| formula | space group | case | method | remark | result | expt. |
|---|---|---|---|---|---|---|
| orthorhombic Ga2 Te3 | No. 42 | - | r2SCAN+D3(BJ) | - | volume 28.4 Å³ per atom | - |
| Ta2P | Pnma | - | hybrid DFT (HSE06) | - | calculated band gap 0.00 eV | - |
| cubic Ir1 Nb1 O6 Pb2 | No. 225 | - | DFT-PBEsol | - | volume 12.7 Å³ per atom | - |
| wurtzite ZnTe | No. 186 | -1% uniaxial strain along [11-20] | rMGGAC | - | me* 0.24 m_0 | unstrained ZnTe (cubic, F-43m): electron mass = 0.122 m_e |
| FeNi2Ga | Fm-3m | spins parallel | optB86b-vdW | - | mean density of states in a window of roughly ±0.4 eV centred on EF 1.007 states/eV per atom; spin polarization near EF -51.89 %; max. atomic spin moment ms 2.732 μB | - |
| monoclinic H2 I1 Li1 | No. 11 | - | rev-vdW-DF2 | - | volume 20.2 Å³ per atom | - |
| tetragonal Sn1 Ta1 Ti2 | No. 131 | - | hybrid DFT (HSE06) | - | mean density of states in a window of roughly ±0.2 eV centred on EF 1.334 states/eV per atom | - |
| monoclinic Mn1 Se4 Ta2 | No. 12 | - | BEEF-vdW | doubtful: it includes the strain energy of another functional's geometry | E_f -0.63 eV/atom | - |
| tetragonal Ge4 Ni2 V1 Zr1 | No. 99 | - | BEEF-vdW | - | mean density of states in a window of roughly ±0.2 eV centred on EF 0.699 states/eV per atom; spin polarization near EF -14.45 %; max. atomic spin moment ms 0.531 μB | - |
| tetragonal Mg2 S1 Sn2 Te3 | No. 99 | - | LDA (VWN) | doubtful: the gap is so narrow that the bands may be crossed or inverted | calculated lowest direct bandgap 0.257 eV | - |
| monoclinic Co3 Ni4 Pd1 | No. 12 | - | EAM (force field) | - | volume 11.6 Å³ per atom | - |
| trigonal Ga2 Se1 Te1 | No. 164 | - | DFT (r2SCAN) | doubtful: it includes the strain energy of another functional's geometry | E_f -0.54 eV/atom | - |